First-principles data

We ran RPBE//rev-vdW-DF2 on adsorbed SiCl$_{2}$CH$_{2}$CHCH$_{2}$ on Si-terminated NiSi$_{2}$(111) (remark: the same calculation in rev-vdW-DF2 missed its lab check) and found that its formation energy relative to CH$_{4}$(g), SiH$_{4}$(g), HCl(g) and H$_{2}$(g) is 1.48 eV.

We ran scalar-relativistic Hartree-Fock on a neutral P atom interacting with a neutral W atom in vacuum (lowest state found, referenced to the free atoms) (remark: not checked against measurements; lacks spin-orbit coupling, which matters here) and found that its energy relative to the separated atoms at R = 1.5 Å is 14.30 eV, its energy relative to the separated atoms at R = 1.6 Å is 8.559 eV, its energy relative to the separated atoms at R = 1.8 Å is 2.367 eV and its energy relative to the separated atoms at R = 2 Å is -0.041 eV.

When an O atom (bonded to 2 Ga and 2 Zn; 3.67 Å from the defect) at an O vacancy (charge 0; the missing O was bonded to 2 Ga and 2 Zn; nearest metals Ga at 1.5 Å, Ga at 1.7 Å, Zn at 2.5 Å, Zn at 2.6 Å and Ga at 3.3 Å) in amorphous ternary oxide containing gallium and zinc in a mole ratio of 5 to 1 is calculated with LAK on r²SCAN geometries (remark: such values missed their lab check; a learned potential made the glass), the C_Q (e²qQ/h) of ¹⁷O is 3.83 MHz.

We ran HSE06 on O vacancy with added H near the amorphous Al$_{2}$O$_{3}$/amorphous InGa$_{3}$Zn$_{2}$O$_{8}$ interface (0.4 Å from interface 2 on the amorphous Al$_{2}$O$_{3}$ side) (remark: one site in one model; the passivant doesn't stay bonded at the defect) and found that its net spin magnetic moment in charge state +3 is 0.00 μB, its nearest-neighbour distance of the H atom (H–O), q = +3 is 0.975 angstrom and its Q(H) from IAO analysis, charge state +3 is 0.37 e.

When an N atom (in C12H31MoN4; bonded to H, 2 C and Mo) of reacted Mo(NtBu)2(NMe2)2 (turned into C12H31MoN4 (with H from the slab, on O)) on amorphous SiO2 with 4.1 OH per nm² (coverage 0.34 per nm²) is calculated with PBEsol ΔSCF on r²SCAN+rVV10 geometries (remark: its lab check passed, but had no case like this; one small patch, and a learned potential made the glass; the surface is metastable, as it has a lower form; other products may be lower), the N 1s BE (vs. E$_{vac}$ of the adsorbate-free surface, one-point calibration to experiment) is 405.23 eV.

We ran transition-state theory on PBEsol on isolated Ru(ads) at step B (triangular microfacet) of Rh(111) (remark: the same calculation in r2SCAN+rVV10 missed its lab check on barriers; the adatom is metastable, as it's lower once it enters or rearranges the surface; functionals disagree on its spin; the prefactor is assumed, and may be tenfold off) and found that its Γ$_{ex}$ per path for step descent at 25 °C is 8.6e+10 s⁻¹.

When a surface O atom (bonded to 2 Al, and to C of the adsorbate; 0.2 Å above the adsorbate-free surface's top heavy atom) beside intact adsorbed CF3COOH on clean α-Al$_{2}$O$_{3}$(0001) (adsorbed at a surface density of 0.73 × 10¹⁴ per cm²) is calculated with r²SCAN on r²SCAN+rVV10 geometries (remark: at best metastable, as a reacted form is lower; a bond of the surface opens), the ground-state Bader charge of O is -1.36 e and the Bader charge of O with the core hole (hole charge included) is -0.81 e.

When W (Im-3m) (in tension along [111], other stresses relaxed) is calculated with RPBE, the true axial stress σ$_{t}$ under 1% tensile strain is 3.51 GPa, the true axial stress σ$_{t}$ under 2.5% tensile strain is 8.12 GPa, the true axial stress σ$_{t}$ under 5% tensile strain is 14.5 GPa, the true axial stress σ$_{t}$ under 7.5% tensile strain is 19.9 GPa, the true axial stress σ$_{t}$ under 10% tensile strain is 23.8 GPa and the true axial stress σ$_{t}$ under 12.5% tensile strain is 27.3 GPa.

When Ca/V co-substituted wurtzite AlN with cation-site fractions of 8.33% Ca and 4.17% V (unstressed single-domain crystal, disorder represented by a single Al$_{42}$Ca$_{4}$V$_{2}$N$_{48}$ quasirandom cell) is calculated with r²SCAN (remark: not checked against measurements), the elastic tensor component C$_{11}$ is 344 GPa, the elastic tensor component C$_{12}$ is 133 GPa, the elastic tensor component C$_{13}$ is 114 GPa, the elastic tensor component C$_{33}$ is 308 GPa and the elastic tensor component C$_{44}$ is 105 GPa.

We ran B2GP-PLYP-D3(BJ)//ωB97X-D3(BJ) on the gas-phase ion-pair formation e⁻ + ZnMe(Me-amd) → Zn(Me-amd)⁺ + CH3⁻ + e⁻ (Me-amd: N,N'-dimethylacetamidinato) (remark: not checked against measurements) and found that its thermodynamic threshold energy at 0 K is 9.63 eV.

When the gas-phase reaction Pt(MeCp)Me3 + H2O → Pt(MeCp)Me2(OH) + CH4 is calculated with transition-state theory on ωB97M-V//PBE0-D3(BJ) (remark: not checked against measurements; the barrier from the reactants' complex may be much higher), the log10 of the pseudo-first-order rate coefficient (s⁻¹) at 200 °C under 100 Pa of the co-reactant is -18.5, the log10 of the pseudo-first-order rate coefficient (s⁻¹) at 300 °C under 100 Pa of the co-reactant is -14.9 and the log10 of the pseudo-first-order rate coefficient (s⁻¹) at 400 °C under 100 Pa of the co-reactant is -12.3.

When Mg/Si co-substituted wurtzite GaN with cation-site fractions of 16.7% Mg and 16.7% Si ((0001) film, ε$_{xx}$ = ε$_{yy}$ = -2%, single SQS cell (Ga$_{32}$Mg$_{8}$Si$_{8}$N$_{48}$)) is calculated with GGA-PBEsol (remark: not checked against measurements), the a is 3.108 angstrom and the unit-cell edge c is 5.194 angstrom.

We ran transition-state theory on ωB97M-V//r²SCAN+rVV10 on the reaction O-H* + Mo(cht)(CO)3 → O-Mo(CO)3(cht·H)* (Mo(cht)(CO)3 = tricarbonyl(cycloheptatriene)molybdenum) on β-Si$_{3}$N$_{4}$(0001) with 6.0 OH/nm² and 6.0 NH/nm² (1.50 nm² supercell, gas pressure 10 Pa) (remark: r2SCAN+rVV10 missed its lab check on sticking probabilities; the slab has a lower form; with estimated vibrations) and found that its Arrhenius E$_{a}$ of the reaction from the adsorbed state at 250 °C is 1.38 eV, its log10 of the forward rate constant from the adsorbed state (s⁻¹) at 250 °C is -1.7, its log10 of the backward rate constant (s⁻¹) at 250 °C is -0.1 and its log10 of the forward turnover frequency in s⁻¹ at 250 °C, neglecting the reverse reaction is -8.4.

We ran r²SCAN with a full core hole on an O atom (neighbours Ga at 1.94 Å (which has 5 O), Zn at 2.01 Å (4 O), In at 2.06 Å (4 O); 2.79 Å from the defect) at an O vacancy (charge 0; the missing O was bonded to 1 Ga and 2 Zn; nearest metals Ga at 1.4 Å, Zn at 1.8 Å, Zn at 1.9 Å, Ga at 2.9 Å and Ga at 3.0 Å) in a-InGaZnO$_{4}$ cooled at a rate of 3 × 10¹² K/s (remark: such values missed their lab check; a learned potential made the glass) and found that its shift in the O K-edge absorption threshold with respect to the same atom without the defect is -0.85 eV and its ΔE$_{centroid}$ (O K-edge XAS, relative to the same atom without the defect) is 0.30 eV.

We ran GGA-PBEsol on BaAl2Si2 (Pnma) (r2SCAN structure, axes b < a < c) and found that its areal ballistic conductance for transport normal to the (001) plane is 0.0456 ×10¹⁵ S/m², its areal ballistic conductance for transport normal to the (100) plane is 0.0633 ×10¹⁵ S/m², its areal ballistic conductance for transport normal to the (010) plane is 0.0956 ×10¹⁵ S/m², its areal ballistic conductance for transport normal to the (110) plane is 0.0939 ×10¹⁵ S/m², its areal ballistic conductance for transport normal to the (101) plane is 0.0567 ×10¹⁵ S/m² and its areal ballistic conductance for transport normal to the (011) plane is 0.0913 ×10¹⁵ S/m².

We ran RPBE on rescaled r²SCAN geometries on an additional F atom in a-TiSi (mean of per-cell values, equilibrium occupation probability of 0.5 for the minimum-energy site, ideal gaseous F$_{2}$) (remark: not checked against measurements; a site's energy may be too low, if the glass itself settled; a most stable site has a host atom moved to another place, and a lower one may have been missed; a learned potential made the glass) and found that its log₁₀(p/bar) of the gas at 25 °C is -79.0, its log₁₀(p/bar) of the gas at 100 °C is -61.4 and its log₁₀(p/bar) of the gas at 400 °C is -30.2.

When an O atom (bonded to 3 In and 1 Zn; 3.40 Å from the defect) at interstitial H (charge -1; as H on metal; nearest metals In at 1.9 Å, In at 1.9 Å, In at 2.5 Å, In at 2.8 Å and Zn at 3.3 Å) in amorphous In-Ga-Zn oxide (In:Ga:Zn = 5:1:3) is calculated with r²SCAN (remark: such values missed their lab check; a learned potential made the glass; usually not the lowest form at this charge), the C_Q (e²qQ/h) of ¹⁷O is -3.53 MHz and the EFG asymmetry parameter η is 0.39.

When gaseous GeMe3(Me-amd) (name: (N,N'-dimethylacetamidinato)trimethylgermane) is calculated with ωB97M-V//ωB97X-D3(BJ) (remark: not checked against measurements), the vertical ionisation energy (VIE) is 7.54 eV and the adiabatic ionisation potential (AIP) is 7.19 eV.

When the reaction Hf* + 4 F* + 3 Zn(C2H5)2(g) → Hf vacancy + HfF(C2H5)3(g) + 3 ZnF(C2H5)(g) at a top Hf atom (originally bonded to 5 F and 1 O) on amorphous HfO$_{2}$ film surface carrying 6.7 fluorine atoms per nm² (1.19 nm² surface cell) is calculated with RPBE//r²SCAN+rVV10 (remark: r2SCAN+rVV10 missed its lab check on which materials etch; one patch of a glass that a learned potential made; the surface is metastable, as it has a lower form), the ΔE$_{rxn}$ per atom removed (overall reaction) is 5.15 eV.

We ran LAK + Landauer transport on a via-interface model of hcp Ru(0001) below and above 7 atomic planes of N-terminated rock-salt TaN(111) (written from the bottom layer up, lattice-matched with 4:3:4 surface cells, strains up to 0.3%, close-packed rows misoriented by 30° at the lower interface and 30° at the upper) (remark: the same calculation in r2SCAN missed its lab check on sharp joins of pure metals; an idealized interface) and found that its ASR (area-specific resistance) is 3.68 fΩ m², its average reflection probability R is 86.0 % and its area-normalized Landauer conductance is 0.2337 ×10¹⁵ S/m².

When the gas-phase ion-pair formation e⁻ + ZnMe(CH2SiMe3) → Zn(CH2SiMe3)⁺ + CH3⁻ + e⁻ is calculated with PBE0-D3(BJ)//ωB97X-D3(BJ) (remark: not checked against measurements), the thermodynamic threshold energy at 0 K is 9.99 eV.

We ran GGA-PBEsol on the band of the Al-F stretch of F bonded to Al (one mode per cell) on AlN(10-10), with one F on each top Al and one H on each top N (cell area 0.9 nm²) and found that its mean length of the bonds involved in the stretch is 1.676 angstrom.

We ran transition-state theory on optB88-vdW//r²SCAN+rVV10 on the reaction EtOH → C2H5O* + H* (by C-H scission, on the surface's metal atoms; EtOH = ethanol) on clean (100) surface of TiN (1.16 nm² supercell, gas pressure 10 Pa) (remark: r2SCAN+rVV10 missed its lab check on sticking probabilities; assumes that the H is carried off; with estimated vibrations) and found that its log10(net TOF / s⁻¹) at 150 °C, without competing reactions is -10.0, its log10(net TOF / s⁻¹) at 250 °C, without competing reactions is -8.0, its log10(net TOF / s⁻¹) at 350 °C, without competing reactions is -6.7 and its log10(net TOF / s⁻¹) at 450 °C, without competing reactions is -5.7.

We ran r²SCAN on a lattice vacancy adjacent to F at an interstitial site in Si-I (q = +1) (remark: such values missed their lab check; one k-point can split like atoms by about 0.3 eV; the frozen core may make Si's shifts 10 to 20% too large) and found that its mean initial-state Si 2p binding energy shift of 2 atoms at 4.0 Å from the defect centre, relative to the pristine crystal is 0.24 eV, its Si 2p BE(defective) − BE(pristine), initial state only, 2-atom mean for the lower-valued of 2 kinds of site at 4.2 Å from the defect centre is 0.28 eV and its Si 2p BE shift vs. defect-free bulk in the initial-state approximation (single atom 4.2 Å from the defect centre, higher-valued of 2 environments at this distance) is 0.42 eV.